Calculated properties

optB88-vdW//r2SCAN+rVV10 gives the reaction [C8H17O3P]H* + HfCp(NMe2)3 → [C8H17O3P]Hf(C5H5)(NMe2)2* + HNMe2 (HfCp(NMe2)3 = (cyclopentadienyl)tris(dimethylamido)hafnium) at a full inhibitor layer of octylphosphonic acid (bound by OctPO3H2 + OH* → PC8H17O3* + H* + H2O; 5.0 per nm²) on amorphous HfO2 with 6.7 OH per nm² (1.19 nm² cell) (remark: not checked against measurements; from a constrained structure, not a true saddle; one patch of a glass that a learned potential made; the reference layer relaxed to a lower form) a transition-state energy referenced to the reactants at infinite separation of 7.21 eV and an activation barrier relative to the adsorbed state of 8.08 eV.